First-principles data

formula & system & functional & remark & principal ⁶⁹Ga hyperfine value (smallest in size) [MHz] & principal ⁶⁹Ga hyperfine value (middle in size) [MHz] & principal ⁶⁹Ga hyperfine value (largest in size) [MHz] \\
\hline
wurtzite gallium nitride & Al$_{\mathrm{Ga}}$–Mn$_{\mathrm{Ga}}$, charge 0, spin 2, about Cs symmetry, nucleus: Ga with 4 N at 1.94 to 1.97 Å, 3.15 Å from the atom with the most spin, mean of 2 alike & DFT-HSE06 & the isotropic part lacks core polarization & 10.4 & 10.7 & 12.7 \\